First-principles data

Within HSE, a single N$_{2}$ molecule in an interstitial position in amorphous 1:5 In-Ga oxide (adjacent to a void, where the charge 0 state is an N$_{2}$ molecule with no metal bound to either N, Fermi energy at the conduction band edge, relative to gaseous N$_{2}$) (remark: a learned potential made the glass; not checked against measurements; without dispersion; one site in one model) is found to have an E$_{f}$ (q = 0) of 1.26 eV. Within RPBE on r2SCAN geometries, Ag on N's site in ZrN (Fm-3m) (remark: not checked against measurements) is found to have a solution energy of Ag relative to bulk Ag and N$_{2}$ of 7.38 eV. The C–Sn complex (C$_\text{O}$–Sn$_\text{Hf}$) in monoclinic HfO$_{2}$ (charge -2, on the O site with 4 Hf at 2.14 to 2.25 Å, atom: Hf with 6 O at 2.08 to 2.27 Å and 1 C at 2.18 Å, 2.2 Å from the defect) was studied in r²SCAN, where its ground-state Bader charge of Hf equals 2.52 e and its Δq$_{Bader}$(Hf) relative to the pristine bulk equals -0.13 e. The reaction Si-O + H2O → Si-OH + H-O of one molecule with one Si-O bond in Zn$_{2}$SiO$_{4}$ glass (at a representative 1.62 Å Si–O bond, with the attacked Si coordinated by 4 O, and the leaving O by 1 Si and 2 Zn at 120° and 141° to that bond) was studied in PBE0-D3(BJ) on r2SCAN+rVV10 geometries (remark: a learned potential made the glass), where its calculated E$_{g}$(Γ) before the molecule arrives equals 4.85 eV and its calculated band gap E$_{g}$ of the simulation cell (Γ point, pre-reactive complex) equals 4.94 eV. the elementary step *Al(CH$_{3}$) + *H → *Al + *CH$_{4}$ over Cu(111) was studied in optB88-vdW//rev-vdW-DF2 (remark: this method puts whole depositions too far uphill), where its energy of reaction with all species adsorbed separately equals 0.36 eV. Within LAK on r2SCAN geometries, an O atom (bonded to 3 In and 1 Zn; 3.56 Å from the defect) at interstitial H (charge -1; as a hydroxyl; nearest metals Ga at 2.6 Å, Zn at 2.6 Å, Zn at 2.7 Å, In at 3.0 Å and Ga at 3.2 Å) in amorphous InGaZnO4 (remark: such values missed their lab check; a learned potential made the glass; it may ionize in a larger cell; metals trap two of the electrons, and in HSE06 such forms are almost never as stable as charge +1; includes a lasting rearrangement of the glass) is found to have a ¹⁷O C_Q of -1.89 MHz. Within collision-limit rate theory on ωB97M-V//ωB97X-D3(BJ), the exchange reaction NbF$_{5}$(g) + Al(CH$_{3}$)$_{2}$Cl(g) → NbClF$_{4}$(g) + Al(CH$_{3}$)$_{2}$F(g) (remark: not checked against measurements; no saddle was found, and the real rate may be far lower; the pair may be trapped as a complex) is found to have a log10 of an upper limit on the reaction probability per collision at 100 °C in the high-pressure limit of -0.7, a log10 of an upper limit on the reaction probability per collision at 200 °C in the high-pressure limit of -0.5, a log10 of an upper limit on the reaction probability per collision at 300 °C in the high-pressure limit of -0.4 and a log10 of an upper limit on the reaction probability per collision at 400 °C in the high-pressure limit of -0.4. Within r2SCAN + a Boltzmann size-effect model, cubic Li (Im-3m) (J ⟂ [1-11] within the (110) surface plane, single crystal, Fuchs-Sondheimer-type diffuse surfaces with p = 0) (remark: not checked against measurements) is found to have an electrical resistivity at T = 295 K for a square cross-section interconnect line with 5 nm width of 31.0 μΩ cm, an electrical resistivity at T = 295 K for a square cross-section interconnect line with 10 nm width of 21.0 μΩ cm and an electrical resistivity at T = 295 K for a square cross-section interconnect line with 20 nm width of 15.5 μΩ cm. Within HSE06 band edges on the r2SCAN+rVV10 line-up, a short-circuited MIM structure (insulator: wurtzite AlN(0001), electrodes: VN(001)) (thickness 8 cation planes, B1-VN strained in plane to the ferroelectric, atomically sharp interfaces, monodomain) (remark: this method missed its lab check; the electrode is strained by up to 7.3%; an electrode reconstructed; sensitive to spin) is found to have an electron Schottky barrier height with polarization pointing away from the interface of 2.09 eV, an electron barrier height for polarization directed toward the interface of 2.21 eV, an E$_{F}$ − E$_{V}$ at the interface that the polarisation points away from of 3.58 eV and a p-type SBH (polarization into the interface) of 3.47 eV. the P21/c monoclinic phase of HfO$_{2}$ with Ti dopants occupying 6.25% of cation sites (in-plane cell vectors of the polar phase's (111) plane scaled by +2% biaxial strain, own orientation of lowest energy, one special quasi-random Hf$_{30}$Ti$_{2}$O$_{64}$ cell) was studied in r2SCAN+rVV10, where its ECN of Ti equals 6.1, its average bond distance of Ti to its bonded neighbors equals 2.024 angstrom, its ECN of Hf equals 6.7, its average bond distance of Hf to its bonded neighbors equals 2.122 angstrom, its ECN of O equals 3.4 and its average bond distance of O to its bonded neighbors equals 2.112 angstrom. dissociation of adsorbed CoH(PF$_{3}$)$_{2}$ into Co(PF$_{3}$)$_{2}$* and H* on Si-terminated CoSi$_{2}$(111) was studied in rev-vdW-DF2 (remark: this method missed its lab check), where its activation barrier relative to the adsorbed reactant equals 0.09 eV. A Hf atom (in F4Hf; bonded to 4 F, and to Cl of the surface) of reacted HfF4 (turned into ClF4Hf (with Cl from the slab, on Si)) on Si(100)-(2×1), with one Cl on each dimer atom (coverage 0.85 per nm²) was studied in PBEsol ΔSCF on r2SCAN+rVV10 geometries (remark: its lab check passed, but had no case like this; its calibration, in a metal, may not carry over; other products may be lower; less sure, as electrons probably drifted into a level that the hole pulls down; less sure for a transition metal in a compound), where its Hf 4f7/2 core-level binding energy (CLBE, from the surface's pre-adsorption vacuum level, aligned to one measured peak) equals 22.51 eV. AlH3(N(CH3)3) adsorbed on Al/Ni-terminated NiAl(110) precovered with 6.4 Cl per nm² (0.94 nm² cell) was studied in rev-vdW-DF2 (remark: this method missed its lab check on clean surfaces; the layer rearranges into a higher form than its reference, and a lower one may exist; the search may have missed a lower arrangement of the layer), where its ΔE$_{ads}$ (negative for stable adsorption) equals -2.66 eV and its ΔE$_{ads}$ relative to the clean surface (positive = weaker adsorption) equals -0.72 eV. Cu interstitial in hydrogenated amorphous silicon carbonitride (a-SiCN:H, 21 at.% H) (q = +2, midgap Fermi level, mean over the most stable site in each supercell) was studied in PBEsol on r2SCAN geometries (remark: not checked against measurements; the glass is a bond-switching model; the guest binds to a flaw of the glass in some cells; an electronic state is unsure; the glass settled further in some cells), where its incorporation energy with respect to bulk Cu equals 3.00 eV and its solution energy (atomic Cu reference) equals -1.08 eV. Within HSE, an O atom (bonded to 3 Al at 1.82 to 1.95 Å; 5.2 Å from the defect's centre; 3.3 Å into the amorphous Al2O3 from the interface at the Ga face (0001) of Al0.25Ga0.75N) at an O vacancy (charge +2; 4.8 Å into the amorphous Al2O3 from the interface at the Ga face (0001) of Al0.25Ga0.75N) in a stack of Al2O3 on Al0.25Ga0.75N(0001) (remark: one small model of the interface; the glass has partly ordered; includes a wider rearrangement of the stack) is found to have a ground-state O partial charge from intrinsic atomic orbitals of -0.87 e. Within r²SCAN, monoclinic (P21/c) Hf0.5Zr0.5O2 with Al on 12.5% of the cation sites and W on 6.25% of the cation sites (stress-free, one quasi-random Hf13Zr13Al4W2O64 cell) is found to have a ⟨ε^S⟩, static relative permittivity of 20.7, a lowest principal static κ at fixed strain of 15.8, an intermediate principal clamped static permittivity ε^S of 20.8 and a largest principal static relative permittivity ε^S of 25.5. Within ωB97M-V//ωB97X-D3(BJ), loss of Br⁺ from gas-phase AlClBr$_{2}$⁺ leaving neutral AlClBr (remark: not checked against measurements) is found to have a 0 K dissociation energy of 5.38 eV. The Mo interstitial in ZB GaAs was studied in DD-RSH-CAM (remark: a lower state may be missing; this method missed its lab check on levels), where its no-phonon line energy for hole trapping by the defect in charge state 0 equals 0.86 eV, its relaxation energy E$_{rel}$ (hole capture, initial charge 0) equals 0.18 eV, its mean phonon energy ħω for hole capture at q = 0 equals 25 meV, its S (Huang–Rhys, lower bound) for h⁺ capture at q = 0 equals 7.0, its classical barrier for nonradiative hole capture in charge state 0 equals 0.66 eV and its free-to-bound emission peak (radiative hole capture, initial q = 0) equals 0.68 eV. Within LAK on r2SCAN geometries, an O atom (bonded to 2 In and 1 Zn; 3.13 Å from the defect) at interstitial H (charge -1; as H on metal; nearest metals Zn at 1.6 Å, Zn at 1.7 Å, In at 2.7 Å, In at 3.4 Å and Ga at 3.6 Å) in amorphous multicomponent oxide with In, Ga and Zn cations in a mole ratio of 5:1:6 (remark: such values missed their lab check; a learned potential made the glass; usually not the lowest form at this charge; includes a lasting rearrangement of the glass) is found to have a ¹⁷O C_Q of 3.69 MHz. Within B3LYP-D4/C-PCM with no outer waters, aqueous [MoCl3(OH)(H2O)2]⁻ (octahedral, quartet) is found to have a highest normal-mode frequency (harmonic) of 3807 cm-1. cubic PdAl(201) surface (P2$_{1}$3) (outer planes as cut: Pd/Pd/Pd/Al at depths of 0.0/0.4/0.6/0.8 Å) was studied in optB88-vdW//rev-vdW-DF2 (remark: not checked against measurements), where its work function φ equals 4.5 eV. Within scalar-relativistic CCSD(T), a pair of neutral S and Ge atoms in vacuum (head-on impact, CM-frame energies, lowest electronic state obtained) (remark: not checked against measurements) is found to have a turning-point distance for a collision energy of 1 eV of 1.542 angstrom, a turning-point distance for a collision energy of 3 eV of 1.497 angstrom, a turning-point distance for a collision energy of 10 eV of 1.385 angstrom, a turning-point distance for a collision energy of 30 eV of 1.207 angstrom, a turning-point distance for a collision energy of 100 eV of 0.943 angstrom and a turning-point distance for a collision energy of 300 eV of 0.710 angstrom. Within DD-r2SCAN, Tc substituting for Si in zinc-blende SiGe (ordered compound, not a random alloy, M$_{tot}$(q = 0) = 1 μB, M$_{tot}$(q = -1) = 0 μB) (remark: such values missed their lab check) is found to have a Franck–Condon shift d$_{FC}$ in charge state 0, from the geometry of charge state -1 of 0.05 eV, a HR factor, q = 0, starting at the q = -1 geometry of 2.1, an effective phonon energy at charge 0, 0/-1 configuration coordinate of 25 meV, a Franck–Condon shift d$_{FC}$ in charge state -1, from the geometry of charge state 0 of 0.06 eV, a HR factor, q = -1, starting at the q = 0 geometry of 2.1 and an effective phonon energy at charge -1, 0/-1 configuration coordinate of 26 meV. the reaction CH3NCH2* → CH3NCH* + H* on Mo(110) was studied in harmonic transition-state theory on rev-vdW-DF2 (remark: this method missed its lab check on barriers), where its 200 °C forward rate constant, log10(k/s⁻¹) equals 10.7, its 300 °C forward rate constant, log10(k/s⁻¹) equals 11.2, its 400 °C forward rate constant, log10(k/s⁻¹) equals 11.5, its log10 of the reverse reaction rate per site in s⁻¹ at unit coverages and 300 °C equals 4.5 and its log₁₀ of the surface reaction probability per collision from the gas phase at 300 °C equals 0.0. Within RPBE on r2SCAN geometries, Tl_Pd in a-Pd$_{78}$Cu$_{6}$Si$_{16}$ (arithmetic mean over sites) (remark: not checked against measurements; a learned potential made the glass; sites were chosen for an easy hop of the host's atom) is found to have a binding energy of the solute–V_Pd pair at neighbouring sites (positive = bound) of 0.26 eV. Within r²SCAN, polar orthorhombic (Pca21) ZrO2 with Ga on 6.25% of the cation sites and compensating vacancies on 1.56% of the O sites ((001) film at -2% biaxial strain, one quasi-random Zr30Ga2O63 cell, single domain, axis 1 the long one and 3 along the polarization as counted from fluorite) (remark: not checked against measurements) is found to have a stress-form piezoelectric constant (e31) of -0.32 C/m², a stress-form piezoelectric constant (e32) of -1.99 C/m², a stress-form piezoelectric constant (e15) of 0.02 C/m² and a stress-form piezoelectric constant (e24) of 1.08 C/m². Within HSE06 ΔSCF on r2SCAN+rVV10 geometries, a C atom (in C8H22HfN3; bonded to 3 H and C; one of 4 alike) of the adsorbed product of the step O-Hf(NEt2)3* + NH3 → O-Hf(NH2)(NEt2)2* + HNEt2 (earlier: Hf(NEt2)4 binds at O-H and loses NEt2 as HNEt2) on α-cristobalite SiO$_{2}$ (101) with silanol number α$_{OH}$ = 4.9 nm⁻² (single silanols) (adsorbed at a surface density of 0.61 × 10¹⁴ per cm²) (remark: its lab check passed, but had no case like this; the product may have lower forms) is found to have a C 1s core-level binding energy (CLBE, from the surface's pre-adsorption vacuum level, aligned to one measured peak) of 289.94 eV. N substituting for O in anatase TiO$_{2}$ (I4$_{1}$/amd) (charge 0, spin 1/2, about C2v symmetry, nucleus: O with 3 Ti at 1.91 to 1.97 Å, 3.83 Å from the atom with the most spin, mean of 2 alike) was studied in HSE (remark: this charge is never the stable one), where its isotropic hyperfine parameter a for ¹⁷O equals 1.87 MHz, its ¹⁷O axial hyperfine parameter b with A∥ = a + 2b equals 0.27 MHz, its quadrupolar coupling constant χ of oxygen-17 equals -1.01 MHz, its electric field gradient asymmetry parameter equals 0.43 and its integrated spin magnetization in the atom's Voronoi volume equals -0.001 electrons. Within HSE06 on r2SCAN geometries, an H atom (neighbours Zn at 1.82 Å (which has 3 O), In at 1.95 Å (4 O), In at 2.17 Å (5 O); nearest O at 2.73 and 2.76 Å) at an O vacancy holding two H (charge +1; as two H on metals; the missing O was bonded to 2 In and 2 Zn; nearest metals Zn at 1.9 Å, In at 2.1 Å, In at 2.3 Å, Zn at 3.0 Å and Zn at 3.4 Å) in non-crystalline In-Zn oxide of metal composition In:Zn = 1:2 (remark: a learned potential made the glass; this form is never the stable one in HSE06) is found to have a N$_{s}$↑ − N$_{s}$↓ in the atom's PAW sphere of 0.005 electrons. Within PBE0-D3(BJ), the gas-phase reaction ZnMe(SiH3) → Zn(SiH3) + Me is found to have an interatomic distance from zinc to the carbon atom of the leaving ligand in the reactant of 1.936 angstrom, a total bond order to the leaving ligand (Wiberg-Mayer analysis) of 0.52, a relaxed force constant of the breaking bond of 222 N/m, a total Bader charge of the departing ligand in the reactant complex of -0.40 e and a non-ZPE-corrected dissociation energy to fragments in their unrelaxed geometries of 338 kJ mol⁻¹. P21/c Hf$_{0.5}$Zr$_{0.5}$O$_{2}$ co-doped with 3.12% La and 3.12% Sc on the cation sublattice, charge-compensated by vacancies on 1.56% of O sites (stress-free, Hf$_{15}$Zr$_{15}$LaScO$_{63}$ SQS supercell, one configuration) was studied in r2SCAN+rVV10, where its ECN of Sc equals 6.6, its average bond distance of Sc to its bonded neighbors equals 2.157 angstrom, its ECN of O equals 3.4 and its average bond distance of O to its bonded neighbors equals 2.136 angstrom. Within GGA-PBEsol, Co at the coincidence interface of Ru(0001) with β-Si3N4(0001) (one solute atom per 1.58 nm², matched at 25:3 surface cells, rotated by 30°, Si3N4 strained by 2.6% and 2.6%) (remark: the same calculation in r2SCAN missed its lab check; an idealized interface, with no sites tried inside the Si3N4) is found to have a change in Griffith work of interfacial separation per solute atom (Rice-Wang, negative if embrittling), solute on the ruthenium fracture surface of 0.62 eV.